Calculated properties

Within r²SCAN ΔSCF on r²SCAN+rVV10 geometries, a C atom (in C3H6O; bonded to 3 H and C; one of 2 alike) of reacted acetone (turned into C4H9O (with CH3 from the slab, on Si)) on amorphous SiO2 with 2.1 OSiMe3 and 2.1 OH per nm² (coverage 0.69 per nm²) (remark: its lab check passed, but had no case like this; one small patch, and a learned potential made the glass; the surface is metastable, as it has a lower form; other products may be lower) is found to have a binding energy Eb of the carbon 1s level with respect to the vacuum level of the surface without adsorbates (calibrated to one measured line) of 289.42 eV.
a (001) superlattice composed of the perovskites BaTiO₃ and BaZrO₃ (2 and 2 cation planes in turn, stress-free, space group Pnc2, pseudocubic axes a ≤ b) was studied in DFT (LDA) (remark: not checked against measurements; the cell is polar, so this may be a frozen ferroelectric's response), where its ionic polarization calculated from formal charges equals 16.2 μC/cm².
Within optB88-vdW//rev-vdW-DF2, Al(CH3)3 adsorbed on Mo(110) precovered with 2.9 (CH3)3CN per nm² (1.75 nm² cell) (remark: the same calculation in rev-vdW-DF2 missed its lab check on clean surfaces; an adsorbed state may be short-lived; the clean surface's cell may differ in width) is found to have a change in adsorption energy relative to the clean surface (positive = weaker binding) of 1.14 eV.
Within HISS, P on Si's site in Si2N2O (Cmc21) (net spin 0 μB at charge -1 and 1 μB at charge -2) (remark: it has rearranged away from the named sites; one charge is never the lowest (negative U); such values missed their lab check) is found to have a vertical excitation energy from the defect level to the CBM, initial charge state -2 of 3.22 eV and a vertical emission energy for recombination of a valence band hole with the defect in charge state -2 of 4.21 eV.
The reaction Si-O + H2S → Si-SH + H-O of one molecule with one Si-O bond in a-SiOC (9 at.% C, H-free, Si₄₂C₁₀O₆₄ supercell) (selected typical bond: 1.66 Å, target Si coordination: 3 O and 1 C, leaving O coordination: 2 Si, bond angle at that O: 129°, reported for the transition state) was studied in r²SCAN+rVV10 (remark: the glass is a bond-switching model; a higher saddle may lie on the way), where its net Bader charge of the silicon atom under attack equals 2.97 e, its Bader charge q(O) of the leaving atom equals -1.48 e, its partial charge (Bader) on the molecule's S equals -0.60 e and its partial charge (Bader) on the transferred H equals 0.63 e.
Bi incorporated on the In sublattice (BiIn) in AlAs₄In₃ (P-43m, cubic) (ordered alloy) was studied in DFT-HSE06, where its lowest thermodynamically stable charge state equals 0.00 e.
Within optB88-vdW//rev-vdW-DF2, the reaction Al(CH3CH(CH2)CH3)(EtCp)* → Al(CH3CH(CH2)CH3)* + (EtCp)* on Al-terminated NiAl(100) (remark: this method puts whole depositions too far uphill; an adsorbate's ring lies on the surface, and has nearly left its metal) is found to have a ΔrE for separately adsorbed species of -1.10 eV.
Within ωB97M-V//ωB97X-D3(BJ), the gas-phase abstraction Cu(N,N'-diisopropylacetamidinate) + NH₂ → Cu(CH₃CH(CH₂)NC(CH₃)NCH(CH₃)CH₃) + NH₃ (iPr-amd: N,N'-diisopropylacetamidinate) (remark: this method missed its lab check on transition metals' reaction enthalpies) is found to have a ΔrH(298 K) of -49.2 kJ mol⁻¹, a ΔG_rxn (100 °C, 1 bar) of -46.7 kJ mol⁻¹, a ΔG_rxn (200 °C, 1 bar) of -46.2 kJ mol⁻¹, a ΔG_rxn (300 °C, 1 bar) of -45.6 kJ mol⁻¹ and a ΔG_rxn (400 °C, 1 bar) of -45.2 kJ mol⁻¹.
Within DD-RSH-CAM, Ru on Mg's site in MgAl2O4 spinel (Fd-3m) is found to have an emission linewidth at 300 K for hole capture by the 0 charge state of 0.75 eV.
Within DFT-r2SCAN, a Si dangling bond (backed by two O and one Si) with added Br near the interface of SiO2 on Si(001) (model 2) (within non-crystalline SiO₂, 0.9 Å from interface no. 1) (remark: one site in one model; a nearby site is lower; a lower state of another sort isn't counted; the site was built around H, so may be tight; a lower structure may be missing; its depth differs with its charge; not checked against measurements) is found to have a binding energy Eb referenced to an isolated Br atom, positive for a bound state, with the defect charge unchanged at 0 of 3.75 eV.
The 12 O atoms (those within 4 Å of the defect) at an O vacancy (charge +2; the missing O was bonded to 2 In, 1 Ga and 1 Zn; nearest metals In at 2.1 Å, Zn at 2.3 Å, Ga at 2.5 Å, In at 2.7 Å and In at 3.4 Å) in amorphous In-Ga-Zn-O (In:Ga:Zn = 4:2:3) was studied in DFT-r2SCAN (remark: not checked against measurements; a learned potential made the glass; without the cell's charged background, about 0.2 eV higher per unit of positive charge), where its average initial-state O 1s core-level binding energy shift relative to the same atoms in the defect-free structure equals 0.21 eV.
Within optB88-vdW//rev-vdW-DF2, CH₂CCC adsorbed on the Si-precovered (13.0 nm⁻²), Ni/Si-terminated (111) surface of NiSi (A = 1.16 nm²) (remark: the same calculation in rev-vdW-DF2 missed its lab check on clean surfaces; the surface itself rearranges; the clean surface was searched harder than the layer) is found to have a change in adsorption energy relative to the clean surface (positive = weaker binding) of 1.03 eV.
Within DFT-r2SCAN, a Zn atom (bonded to 4 O; 2.40 Å from the defect) at an O vacancy holding two H (charge +2; as one H on metal and a hydroxyl; the missing O was bonded to 3 In and 1 Zn; nearest metals Zn at 1.9 Å, In at 2.1 Å, In at 2.2 Å, Ga at 3.7 Å and In at 3.8 Å) in amorphous In-Ga-Zn-O (In:Ga:Zn = 2:1:2) (remark: not checked against measurements; a learned potential made the glass; without the cell's charged background, about 0.2 eV higher per unit of positive charge; with the core hole its sign may differ) is found to have a ΔEB(Zn 1s, initial state) with respect to the pristine-film Zn average of -0.10 eV and an initial-state Zn 1s core-level shift (CLS) from the same atom's binding energy in the pristine structure of -0.15 eV.
the aqueous conversion of [Sb(H2PO4)2(OH)(H2O)] (seesaw, singlet, ligand bound by 2 phosphoryl O, protonated at phosphoryl O ×4) to [Sb(H2PO4)2(OH)(H2O)2] (square pyramidal, singlet, ligand bound by 2 phosphoryl O, protonated at phosphoryl O ×4) (balanced by liquid water; ligand, in any protonation state: phosphate) was studied in ωB97M-V/SMD//B3LYP-D4 with 12 explicit outer waters and a learned potential's vibrations (remark: not checked against measurements; unsure by about 10 kJ/mol), where its standard Gibbs energy difference (products − reactants) at 25 °C equals 3.0 kJ mol⁻¹.
The recoil ejection of Mg from the surface of pristine (100) facet of MgO (one trajectory, Mg atom with 5 Mg-O bonds to the surface, 0.04 Å down from the highest atom, given 18.21 eV at 50° from the outward surface normal, random unshadowed azimuth, cell area 1.41 nm², T = 0 K) was studied in r²SCAN molecular dynamics, where its height of the Mg atom above its initial position at 6.9 fs equals 0.52 angstrom, its height of the Mg atom above its initial position at 13.82 fs equals 1.04 angstrom, its height of the Mg atom above its initial position at 20.59 fs equals 1.55 angstrom, its height of the Mg atom above its initial position at 28.21 fs equals 2.06 angstrom, its height of the Mg atom above its initial position at 36.98 fs equals 2.56 angstrom and its height of the Mg atom above its initial position at 47.12 fs equals 3.03 angstrom.
The Ta-vacancy pair (TaHf–VO) in HZO (HfZrO₄) (Pc, monoclinic) (polar orthorhombic phase, Hf and Zr in alternate (001) planes, charge -2, spin 1/2, on the O site with 1 Hf and 2 Zr at a mean 2.11 Å, about C1 symmetry, nucleus: O with 1 Hf at 2.05 Å, 1 Ta at 2.12 Å and 1 Zr at 2.15 Å, 2.12 Å from the atom with the most spin) was studied in r²SCAN on HSE06 geometries (remark: in a test radical the isotropic part was over 25% off the all-electron value), where its ¹⁷O Fermi contact term equals -9.25 MHz and its ¹⁷O dipolar hyperfine coupling T (A∥ = a_iso + 2T) equals -4.52 MHz.
The reaction Zn(C2H5)2(g) → ZnC2H5* + C2H5* (dissociative adsorption; ZnC2H5 goes to the N atom and C2H5 to the In atom) at two bonded surface atoms (bare In and bare N) on bare InN(10-10) (surface supercell of 1.61 nm²) was studied in r²SCAN+rVV10 (remark: this method missed its lab check on barriers; no saddle was found), where its activation barrier from the start of the path equals 0.00 eV.
Within HSE06+D3(BJ), the hydrogen interstitial (H_i) in the vicinity of the monolayer MoS₂/a-SiO₂ interface (0.4 Å deep on the ML MoS₂ side of interface 2, +1 charge state bonded to 1 O, -1 charge state bonded to 1 S) (remark: one site in one model; a metastable level; includes a wider rearrangement of the stack; this method missed its lab check; includes rebonding) is found to have a Franck–Condon level for the 0 → +1 charge change, measured up from the VBM of monolayer MoS₂ of 0.67 eV, an E_relax after vertical transition (0 → +1) of 1.31 eV and a ΔQ between the relaxed geometries of charge states +1 and 0 of 6.4 amu^½ Å.
Within r²SCAN molecular dynamics, the recoil ejection of Hf from the surface of initially bare amorphous HfO2, then modified (O replaced by 2 Br: 2.5 per nm²) (kick along the outward normal to the Hf atom, which has 3 Hf-O and 4 Hf-Br bonds to the surface and lies 1.62 Å below the highest atom, 1.19 nm² cell at 0 K, one trajectory after a recoil of 12.24 eV, the departing fragment being the kicked atoms with any ligands that hung on them, less any that have broken away) (remark: may be off, as the trajectory didn't conserve energy well; a learned potential made the glass) is found to have a kinetic energy of the departing fragment along the surface normal at t = 335.92 fs of 0.17 eV, a kinetic energy of the departing fragment along the surface normal at t = 434.92 fs of 0.27 eV, a kinetic energy of the departing fragment along the surface normal at t = 710.91 fs of 0.29 eV and a kinetic energy of the departing fragment along the surface normal at t = 848.9 fs of 0.16 eV.
Within r²SCAN ΔSCF, an In atom (neighbours O at 2.11, 2.14, 2.27, 2.28 and 2.37 Å; H at 1.84 Å; nearest metal Ga at 3.30 Å; 1.84 Å from the defect) at interstitial H (charge -1; as H on metal; nearest metals In at 1.8 Å, In at 2.1 Å, In at 2.8 Å, In at 2.9 Å and In at 3.5 Å) in In-Ga-O in the amorphous phase (In:Ga at. ratio 3:1) (remark: not checked against measurements; a learned potential made the glass; usually not the lowest form at this charge; without the cell's charged background, about 0.2 eV higher per unit of positive charge) is found to have a XPS chemical shift ΔEb of the In 3d level relative to its mean in the defect-free film of -0.01 eV.
Within DFT (LDA), a bilayer of WSSe (S-W-Se from the bottom) on WSSe (Se-W-S from the bottom) sliding from AbA BcB to AbA CaC stacking (biaxially strained by +4%, stacking written from the bottom layer up, anion sites capitalized) (remark: not checked against measurements; the LDA lacks long-range dispersion) is found to have an interlayer binding energy of 13.07 meV/Å².
Within r²SCAN+rVV10 with spin–orbit coupling, the intralayer interstitial H_i in unsupported monolayer GaS (remark: such values missed their lab check) is found to have a transition level (-1/+1) above Ev of 1.57 eV, a transition level (-1/+1) below Ec of 1.23 eV and a (+1/-1) charge transition level relative to the vacuum level of -4.92 eV.
Within rev-vdW-DF2, MoBr₄ adsorbed on (112)-oriented, Si-terminated tetragonal MoSi₂ after prior adsorption of 8.1 Cl atoms/nm² (A = 1.24 nm²) (remark: this method missed its lab check on clean surfaces; the surface itself rearranges; the layer has a lower arrangement that the search missed; may include a further rebuilding of the surface) is found to have an adsorption energy ΔE_ads (exothermic negative) of -0.45 eV.
Within PBEsol on rescaled r²SCAN geometries, mode I cleavage on (111) in strontia (SrO) (Fm-3m, cubic) (stepped fracture surface, in-plane cell vectors of 7.30 and 7.30 Å at 60° to each other) (remark: not checked against measurements; may depend on the slab's thickness) is found to have a relaxed work of separation W_sep for the lowest-energy structure found with r2SCAN (both surfaces combined) of 2.46 J/m2.
the reaction Ir(C2H4)2(acac)* → Ir(C2H4)2* + acac* on Ir(211) precovered with 4.4 Al per nm² (1.82 nm² cell, acac: acetylacetonate) was studied in r²SCAN+rVV10//rev-vdW-DF2 (remark: the same calculation in rev-vdW-DF2 missed its lab check on clean surfaces' barriers; an adsorbed state may be short-lived; the barrier may be far too high, as the path may not begin at the reactant's lowest pose; no saddle was found on the path), where its top of the proposed energy profile, referenced to the adsorbed reactant equals 0.57 eV.
Within rev-vdW-DF2, the reaction AlH2(Cp)* → AlH2* + (Cp)* on Al/Cu-terminated η2-CuAl(001) (axes b < c < a) (remark: this method missed its lab check; the saddle has no imaginary mode on a rigid slab) is found to have an Ea from the adsorbed reactant of 0.50 eV and a transition-state energy referenced to the vapour-phase reactant of -1.65 eV.
Within HISS, O_i near the SiO₂/Si₀.₇₅Ge₀.₂₅(001) interface, Si₀.₇₅Ge₀.₂₅ strained to Si (3.7 Å from interface 2 on the a-SiO₂ side, q = 0: 1 O + 1 Si neighbours, q = -2: 2 Si neighbours) (remark: one site in one model; the defect moves or rebonds away from this site; its depth differs with its charge; the same calculation in HSE06 missed its lab check) is found to have a defect effective U parameter centered on charge state -1 of 0.85 eV.
Ta diffusing by the vacancy mechanism in iridium dioxide (IrO₂) (P4₂/mnm, tetragonal) (on the Ir sublattice, in a pair with one Ir vacancy) was studied in PBEsol on r²SCAN geometries (remark: the same calculation in r2SCAN missed its lab check; a lower path may be missing), where its Ea for diffusion at constant cv equals 4.35 eV.
one adsorbed Al atom on an Cu(110) substrate was studied in transition-state theory on PBEsol with r²SCAN+rVV10's prefactor (remark: the same calculation in r2SCAN+rVV10 missed its lab check on barriers), where its rate constant k_hop(25 °C) per path, easiest direction equals 4.3e+08 s⁻¹, its rate constant k_hop(100 °C) per path, easiest direction equals 2.6e+09 s⁻¹, its rate constant k_hop(250 °C) per path, easiest direction equals 2.1e+10 s⁻¹ and its rate constant k_hop(400 °C) per path, easiest direction equals 6.5e+10 s⁻¹.
Within optB88-vdW//rev-vdW-DF2, Al(CH₃)₂ on Al-terminated Al₃Ti(110) with 3.6 preadsorbed N(CH₃)₂ per nm² (A = 1.4 nm²) (remark: the same calculation in rev-vdW-DF2 missed its lab check on clean surfaces; the layer rearranges into a higher form than its reference, and a lower one may exist; an adsorbed state may be short-lived) is found to have a ΔEf (vs. Al(s), CH₄(g), H₂(g)) of 0.71 eV and a change in adsorption energy relative to the clean surface (positive = weaker binding) of 0.37 eV.
the thermal ALD cycle CoH(PF₃)₄ → purge → SiH₃CH₃ → purge for CoSi₂ on the Si-terminated (111) surface of CoSi₂ (doses: 10 Pa for 2 s then 100 Pa for 10 s, with 5 s purges) was studied in a mean-field microkinetic model on RPBE//rev-vdW-DF2 (worse than guessing on published processes) (remark: this model missed its lab check; growth from the precursor alone may be false; saturation is unsure, as dense layers rebuild the surface; no growth of CoSi2; that may be false, as this functional puts deposition too far uphill), where its net Co loading per cycle at T = 100 °C equals 0.00 atoms/nm², its net Si loading per cycle at T = 100 °C equals 0.00 atoms/nm², its net Co loading per cycle at T = 200 °C equals 0.00 atoms/nm², its net Si loading per cycle at T = 200 °C equals 0.00 atoms/nm², its net Co loading per cycle at T = 300 °C equals 0.00 atoms/nm² and its net Si loading per cycle at T = 300 °C equals 0.00 atoms/nm².
Within ωB97X-D3(BJ), the gas-phase proton-transfer reaction Al(CH₃)₂Cl + CH₃SH → Al(CH₃S)(CH₃)₂ + HCl is found to have a reaction entropy change ΔS at 298 K and a pressure of 1 bar of -18.2 J/(mol K) and a zero-point energy correction to the reaction enthalpy of -3.8 kJ mol⁻¹.